r²SCAN gives ZnHgCd$_4$Te$_6$ [No. 156] a min. optical phonon freq. at Γ (imag. as negative) of 16.95 1/cm.
PBEsol gives SnCu$_2$ [No. 225] a min. optical phonon freq. at Γ (imag. as negative) of 123.8 1/cm.
PBEsol gives V$_2$Ta$_2$CN [No. 44] a min. optical phonon freq. at Γ (imag. as negative) of 126.7 1/cm.
r²SCAN predicts that Zn2Sb2O7 [C2/c] (on the lattice of Zn2V2O7) has a min. optical phonon freq. at Γ (imag. as negative) of 47.36 1/cm, an orientationally averaged electronic relative permittivity ε$_r$,∞ of 4.008 and a zero-frequency electronic refractive index (directional average) of 2.002.
HSE06 gives AgCa$_2$LiBr$_6$ [No. 146] (+4.5% uniaxial strain along [1-100], other dimensions held) a min. optical phonon freq. at Γ (imag. as negative) of 22.12 1/cm.
r²SCAN predicts that ordered In$_{0.25}$Al$_{0.75}$P$_{0.75}$As$_{0.25}$ [No. 156] has a min. optical phonon freq. at Γ (imag. as negative) of 58.48 1/cm.
PET-MAD-S 1.6 (machine-learned potential) gives ordered Mg$_{0.5}$Zn$_{0.5}$Se [No. 26] a min. optical phonon freq. at Γ (imag. as negative) of 52.27 1/cm, an average lattice thermal conductivity at 300 K of 13.72 W/m-K and an average lattice thermal conductivity of the isotopically pure crystal at 300 K of 14.57 W/m-K.
r²SCAN predicts that SrCaZr2N4 [P4mm] has a min. optical phonon freq. at Γ (imag. as negative) of -81.84 1/cm.
PBEsol predicts that Sr$_2$GeO$_4$ [No. 40] (-2% biaxial strain in the (010) plane) has a min. optical phonon freq. at Γ (imag. as negative) of 84.36 1/cm, an orientationally averaged electronic relative permittivity ε$_r$,∞ of 3.462 and a zero-frequency electronic refractive index (directional average) of 1.861.
LDA gives ordered In$_{0.25}$Al$_{0.75}$As$_{0.5}$Sb$_{0.5}$ [No. 160] (at 6 GPa) a min. optical phonon freq. at Γ (imag. as negative) of 35.79 1/cm.
PBEsol predicts that AlHBr [Immm] has a min. optical phonon freq. at Γ (imag. as negative) of -254.6 1/cm.
HSE06+D3(BJ) gives ordered YClI$_{1.5}$Br$_{0.5}$ [No. 1] a min. optical phonon freq. at Γ (imag. as negative) of 39.08 1/cm.
PBEsol gives AuAlSrS$_3$ [No. 63] a min. optical phonon freq. at Γ (imag. as negative) of -33.38 1/cm, an orientationally averaged electronic relative permittivity ε$_r$,∞ of 7.142 and a zero-frequency electronic refractive index (directional average) of 2.672.
PET-OMAD-S (machine-learned potential) predicts that CMo$_2$ [No. 164] (-0.75% biaxial strain in the (10-10) plane) has a min. optical phonon freq. at Γ (imag. as negative) of 173.4 1/cm.
PBEsol predicts that Si$_5$C [No. 156] (on the lattice of Ge5C) has a min. optical phonon freq. at Γ (imag. as negative) of 111.9 1/cm.
r²SCAN gives GaBa$_3$N$_3$ [No. 176] a min. optical phonon freq. at Γ (imag. as negative) of 67.15 1/cm, an average lattice thermal conductivity at 300 K of 2.382 W/m-K, a κ$_L$ perpendicular to c at 300 K of 1.873 W/m-K, a lattice thermal conductivity in the c direction at 300 K of 3.400 W/m-K and an average lattice thermal conductivity of the isotopically pure crystal at 300 K of 2.387 W/m-K.